DFT results

We ran harmonic transition-state theory on rev-vdW-DF2 on the reaction Ir(C2H4)2(Cp)* → Ir(cyclo[CCHCHCHCH])(C2H4)2* + H* on Ir(211) (remark: this method missed its lab check on barriers; an adsorbate's ring lies on the surface, and has nearly left its metal; the barrier may be far too high, as the path may not begin at the reactant's lowest pose; it probably has a faster way to split) and found that its log10 k_fwd (s⁻¹) at 200 °C is 0.7, its log10 k_fwd (s⁻¹) at 300 °C is 2.6, its log10 k_fwd (s⁻¹) at 400 °C is 3.9 and its 300 °C reverse rate constant per site at unit coverages, log10(k/s⁻¹) is -4.8.
We ran harmonic transition-state theory on RPBE//rev-vdW-DF2 on the reaction CH3OH* → CH3O* + H* on Rh(211) precovered with 1.7 hfac per nm² (1.78 nm² cell, hfac: hexafluoroacetylacetonate) (remark: the layer has a lower arrangement that the search missed; the search may have missed a lower arrangement of the layer) and found that its log10 k_fwd (s⁻¹) at 200 °C is 4.3, its log10 k_fwd (s⁻¹) at 300 °C is 5.8, its log10 k_fwd (s⁻¹) at 400 °C is 7.0 and its 300 °C reverse rate constant per site at unit coverages, log10(k/s⁻¹) is 3.0.
When the reaction HCOOH* → HCO* + OH* on Ru(10-15) precovered with 2.4 Me-amd per nm² (1.69 nm² cell, Me-amd: N,N'-dimethylacetamidinate) is calculated with harmonic transition-state theory on rev-vdW-DF2 (remark: this method missed its lab check on clean surfaces' barriers), the log10 k_fwd (s⁻¹) at 200 °C is 9.9, the log10 k_fwd (s⁻¹) at 300 °C is 10.2 and the log10 k_fwd (s⁻¹) at 400 °C is 10.5.